Y8S11 (Cmcm)
functional: r2SCAN meta-GGA
occupation n_4d per Y atom: 1.8
occupation n_3p per S atom: 4.8
occupied S 3p band center relative to the Fermi level: -4.63 eV